Calculated properties

compound, space group, case, method, remark, result
reaction Ru(EtCp)(dmpd)* → Ru(EtCp)* + dmpd* on Ru(10-15) precovered with 5.9 CO per nm², -, "1.69 nm² cell, dmpd: 2,4-dimethylpentadienyl", RPBE//rev-vdW-DF2, "the barrier may be too high, as the path starts above the reactants' lowest state; the clean surface was searched harder than the layer; only an estimate, as no saddle converged; the top lies below the separated reactants or products", "change in transition-state energy from the clean surface, with both energies relative to the gas 2.10 eV"
"bare Si(111), with adatoms and rest atoms (2×2)", -, "surface Si atom (bonded to H and 3 Si; 1.1 Å below the adsorbate-free surface's top heavy atom) beside reacted H2S (split into SH (on Si) and H (on Si)), coverage 0.65 per nm²", PBEsol ΔSCF on r2SCAN+rVV10 geometries, "its lab check passed, but had no case like this; the real surface's full reconstruction is left out; other products may be lower", "Si 2p3/2 core-level binding energy (CLBE, from the surface's pre-adsorption vacuum level, aligned to one measured peak) 104.37 eV; Si 2p3/2 binding energy shift relative to the substrate peak 0.15 eV"
IrO2, P42/mnm, V_O–B complex, PBEsol on rescaled r2SCAN geometries, not checked against measurements, log10 of the vacancy-to-host-atom ratio at which half of the boron is trapped at 100 °C -13.6; log10 of the vacancy-to-host-atom ratio at which half of the boron is trapped at 400 °C -7.8; log10 of the vacancy-to-host-atom ratio at which half of the boron is trapped at 800 °C -5.1
Ni(CH3CH(CH2)NCHCHNCH(CH3)CH3)(iPr-dad) adsorbed on Al-terminated NiAl(100), -, "iPr-dad: 1,4-diisopropyl-1,4-diazabutadiene", RPBE//rev-vdW-DF2, the same calculation in rev-vdW-DF2 missed its lab check, "reaction energy to form it from solid nickel and gaseous CH4, NH3 and H2 16.58 eV"
α-cristobalite SiO2(101) with 4.9 single silanols per nm², -, "reaction O-Mn(C5H5)* + NH3 → O-Mn(NH2)* + CpH (co-reactant's ligand exchange; following O-H* + MnCp2 → O-Mn(C5H5)* + CpH; the grafted Mn is bonded to one O and one OH of the surface), 1.63 nm² cell", RPBE//r2SCAN+rVV10, not checked against measurements; the reference surface isn't in its lowest form, reactant adsorption energy (negative if bound) -0.38 eV; reaction energy from separated reactants to separated products 0.36 eV; energy change from separated reactants to products still adsorbed on the surface 0.21 eV; product desorption energy 0.15 eV
beta-Ga2O3, -, "Mg_Ga-Fe_Ga complex, charge +1, spin 3/2, on the Ga site with 6 O at a mean 2.00 Å and the Ga site with 6 O at a mean 2.00 Å, about C1 symmetry, nucleus: Mg with 6 O at 1.97 to 2.20 Å, part of the defect, 3.08 Å from the atom with the most spin", HSE06 hybrid DFT, "the ground state is unsure; the sign means little, as η is near 1", ²⁵Mg quadrupolar coupling constant CQ 8.39 MHz; EFG asymmetry parameter η 0.96
clean AlN (10-10) facet, -, "reaction GeH4(g) → GeH3* + H* (dissociative adsorption; GeH3 goes to the N atom and H to the Al atom) at two bonded surface atoms (bare Al and bare N), in-plane supercell area 1.23 nm²", r2SCAN+rVV10, this method missed its lab check on barriers, activation barrier from the adsorbed state 0.30 eV; saddle-point energy relative to the separated reactants -0.26 eV; reverse activation energy 1.80 eV
amorphous oxide with a metal composition of In:Ga:Zn = 3:2:1, -, "Zn atom (bonded to 5 O; 2.98 Å from the defect) at an O vacancy (charge +2; the missing O was bonded to 2 In, 1 Ga and 1 Zn; nearest metals In at 2.4 Å, In at 2.5 Å, Ga at 2.6 Å, Zn at 2.9 Å and Zn at 3.0 Å)", r2SCAN meta-GGA, such values missed their lab check; a learned potential made the glass, ⁶⁷Zn quadrupole coupling C_Q (eQV_zz/h) 30.2 MHz; EFG asymmetry parameter η 0.42
rearranged configuration of F- and NH-bearing amorphous Si3N4, -, "one impact of a neutral 5 eV O atom, incident along the surface normal, on a trajectory passing 1.77 Å from the H atom 0.7 Å above the top and 1.30 Å from the N atom at the top, substrate at 0 K", r2SCAN molecular dynamics, "not checked against measurements; one trajectory, not a mean; a learned potential made the glass", "relaxed depth of the O that stays below the host's highest atom, negative above it -0.2 Å; number of unrestored bonds in the slab between the remaining atoms, after relaxing 1; number of new slab bonds among the atoms that stay, after relaxing 1"
ordered Hf0.5Zr0.5O2, Pc, "Y_Hf-Al_Hf complex, polar orthorhombic phase, Hf and Zr in alternate (001) planes, charge -1, spin 1/2, about C1 symmetry, nucleus: O with 1 Zr at 2.06 Å, 1 Hf at 2.10 Å and 1 Y at 2.14 Å, 2.92 Å from the atom with the most spin", r2SCAN on HSE06 geometries, this charge is never the stable one, CQ(¹⁷O) 1.50 MHz; net spin within the atom's Voronoi cell 0.025 electrons
decomposition of SiH3Cl* to SiH2Cl* + H* over silicon-terminated tetragonal MoSi2(112) with preadsorbed molybdenum (19.4 atoms/nm²), -, slab cell with a surface area of 1.24 nm², rev-vdW-DF2, not checked against measurements; an adsorbed state may be short-lived; it may split as it lands, reaction energy with each species adsorbed separately -2.29 eV
bare (-111) surface of monoclinic HfO2, -, "O atom (bonded to H and C, and to Hf of the surface; donating an H bond to O) of intact adsorbed EtCOOH, coverage 0.76 × 10¹⁴ cm⁻²", PBEsol ΔSCF on r2SCAN+rVV10 geometries, "not checked against measurements; at best metastable, as a reacted form is lower; a bond of the surface opens", core-level O 1s binding-energy shift (relative to O bonded to H and C in gaseous EtCOOH) -2.25 eV